Formula; Space group; System; Functional; Result
Cu₃NiY₄; P4/mmm, No. 123; on the lattice of Sc4NiCu3; r²SCAN; density of states within about 0.2 eV of the Fermi level 0.565 states/eV per atom
Ag₂InZn; R3m, No. 160; -; LDA; "density of states within about 0.2 eV of the Fermi level 0.324 states/eV per atom; mean Fermi velocity 11.02 10⁵ m/s"
AuBa₂FeN; P4/mmm, No. 123; -; PBEsol+SOC; "density of states within about 0.2 eV of the Fermi level 1.064 states/eV per atom; largest spin moment on one atom 1.417 μB; largest orbital moment on one atom, in size 0.174 μB"
CuIn; P6₃/mmc, No. 194; at 20 GPa; r2SCAN+SOC; "density of states within about 0.2 eV of the Fermi level 0.386 states/eV per atom; mean Fermi velocity 11.11 10⁵ m/s"